Calculated properties

Calculations on cubic LiAlGe (lithium aluminum germanide) (F-43m, no. 216) with r²SCAN yield a net magnetic moment of 0.00 μB per atom. Calculations on orthorhombic BiSbSe3 (Pmn2_1, no. 31) with r²SCAN+D4 yield a net magnetic moment of 0.00 μB per atom. Calculations on KNO3 (Pmmn) with r²SCAN yield a net magnetic moment of 0.00 μB per atom. Calculations on tetragonal LuYO2Te (P4/nmm, no. 129) with r²SCAN yield a net magnetic moment of 0.00 μB per atom. Calculations on tetragonal LiCu2NbS4 (lithium copper niobium sulfide) (P-42m, no. 111) with r²SCAN yield a net magnetic moment of 0.00 μB per atom. Calculations on cubic Cs-Au compound Cs2Au (Fm-3m, no. 225) with r²SCAN yield a net magnetic moment of 0.22 μB per atom. With r²SCAN+rVV10, we obtain for orthorhombic KBF4 (potassium tetrafluoroborate) (Cmcm, no. 63) a net magnetic moment of 0.00 μB per atom. Calculations on triclinic NaLi2(CN2)(N3) (P-1, no. 2) with r²SCAN+rVV10 yield a net magnetic moment of 0.00 μB per atom. Calculations on trigonal Hf4C2NCl2 (P-3m1, no. 164) with r²SCAN+rVV10 yield a net magnetic moment of 0.00 μB per atom. With r²SCAN, we obtain for tetragonal FePd2H2 (iron palladium hydride) (I4/mmm, no. 139) a net magnetic moment of 0.00 μB per atom. Calculations on tetragonal Pd6In2B (palladium indium boride) (P4/mmm, no. 123) with r²SCAN yield a net magnetic moment of 0.00 μB per atom. With r²SCAN+D4, we obtain for orthorhombic NbNBr2 (Imm2, no. 44) a net magnetic moment of 0.00 μB per atom. Calculations on hexagonal WMoC2 (tungsten molybdenum carbide) (P-6m2, no. 187) with r²SCAN yield a net magnetic moment of 0.00 μB per atom. With GGA-PBEsol, we obtain for rhombohedral Zr3P2Te (R-3m, no. 166) a net magnetic moment of 0.00 μB per atom. Calculations on tetragonal KMgCl3 (potassium magnesium chloride) (P4/mbm, no. 127) with r²SCAN yield a net magnetic moment of 0.00 μB per atom. With r²SCAN, we obtain for rhombohedral KAg4Sb2 (potassium silver antimonide) (R-3m, no. 166) a net magnetic moment of 0.00 μB per atom. With r²SCAN, we obtain for Tc5Si3 (I4/mcm) a net magnetic moment of 0.00 μB per atom. With r²SCAN, we obtain for LiNbO2 (P63/mmc) a net magnetic moment of 0.00 μB per atom. Calculations on orthorhombic Ba2GeSi (Amm2, no. 38) with r²SCAN+rVV10 yield a net magnetic moment of 0.00 μB per atom. With r²SCAN, we obtain for TiS3 (P21/m) a net magnetic moment of 0.00 μB per atom. With HSE, we obtain for chalcopyrite silver aluminum selenide (I-42d, no. 122) a net magnetic moment of 0.00 μB per atom. Calculations on Na2Ge2O5 (P4/nmm) with r²SCAN yield a net magnetic moment of 0.00 μB per atom. With r²SCAN, we obtain for trigonal Mg2(CO3)I2 (P321, no. 150) a net magnetic moment of 0.00 μB per atom. With r²SCAN, we obtain for CaPt2Si (I4/mcm) a net magnetic moment of 0.00 μB per atom.